A neutral N vacancy (site 5 of 8) in ScAlN2 [Pm] (32-atom cell) was studied in DFT-r2SCAN, where its mean outward shift of the defect site's first shell of neighbours equals 0.013 Å and its largest shift of a host atom equals 0.096 Å.